Simulation summary

1. Fe<sub>2</sub>PtCo<sub>6</sub> (C2/m): PBEsol mean distance from Co to its 12 nearest neighbours 2.500 Å
2. LuIrAl(10-10) surface (P-62m), 6.0 Å slab: r2SCAN (remark: doubtful) density of states within about 0.2 eV of the Fermi level 0.500 states/eV per atom
3. Sr<sub>2</sub>TiTaO<sub>6</sub> (Fm-3m), neutral point defect Ti<sub>Ta</sub>, 40-atom supercell, referenced to the pure elements: SevenNet-l3i5 (machine-learned potential) formation energy -1.2 eV
4. sodium aurate (P2<sub>1</sub>/m), neutral point defect V<sub>Au</sub>, 32-atom supercell, referenced to the pure elements: SCAN (remark: doubtful: it includes the strain energy of another functional's geometry) formation energy 3.7 eV
5. TiAlTa<sub>2</sub>C<sub>4</sub> (P2/m), neutral point defect Ti<sub>Al</sub>, 32-atom supercell, referenced to the pure elements: PET-OMAD-S (machine-learned potential) formation energy -2.9 eV
6. Hf2Mo3Si4 (P21/c), (010) surface, 10.0 Å film: r2SCAN mean distance to the nearest neighbour 2.512 Å, distance between the film's outermost nuclei 8.565 Å, shortest distance between two atoms 2.368 Å
7. Cu<sub>4</sub>Zn<sub>8</sub>Sn (C2/m), neutral point defect V<sub>Zn</sub> (14-fold site), 26-atom supercell, referenced to the pure elements: MACE-MPA-0 (machine-learned potential) formation energy 0.5 eV
8. Pb<sub>2</sub>CdS<sub>3</sub>(001) surface (Immm), 18.2 Å slab: SevenNet-l3i5 (machine-learned potential) surface energy 0.3 J/m²
9. NaZr<sub>2</sub>AsTe<sub>2</sub>(11-20) surface (R-3m), 5.9 Å slab: HISS+SOC theoretical band gap 0.0 eV
10. LaRhNiP2 (P4/nmm): r²SCAN+rVV10 formation energy -1.2 eV per atom
11. AgCu2PS4 (I-42m): vdW-DF-cx theoretical widest gap near the Fermi level 1.435 eV, theoretical gap between filled and empty levels 1.435 eV
12. TiCoAl(10-10) surface (P6<sub>3</sub>/mmc), 3.6 Å slab: SevenNet-l3i5 (machine-learned potential) surface energy 2.1 J/m²